First-principles data

YP(100) [Fm-3m]/BAs(110) [F-43m] junction; r2SCAN+rVV10 (remark: this method failed a lab check: work of separation); separation work 0.556 J m-2
HfSi₂(001) [Cmcm]/ZrSi₂(001) [Cmcm] junction, lattice match 4; r2SCAN+rVV10; separation work 3.64 J m-2; shortest nearest-neighbour distance across the interface 2.38 Å; contact potential difference Φ(HfSi₂) − Φ(ZrSi₂) 0.0710 eV